Simulation summary

Within r²SCAN, Pb1 S7 Zn6 (R3m, rhombohedral) (at the lattice parameters of CdZn6S7) is found to have a computed band-gap energy of 1.01 eV. Within LDA, C1 Co3 Pu1 (Pm-3m, cubic) is found to have a computed band-gap energy of 0.00 eV.